{"formula": "zinc-blende ZnSe", "sg": "No. 216", "case": "nearest-neighbor V_Se–V_Zn pair, charge-state-specific ground-state geometry", "xc": "HSE06", "remark": "a charge isn't stable at this strain; not checked against measurements", "ε(0/-2) − E_VBM at ΔV/V = +1.5% (hydrostatic) [eV]": 2.289, "ε(0/-2) − E_VBM at +2% (001) biaxial strain, lowest-energy orientation [eV]": 2.208}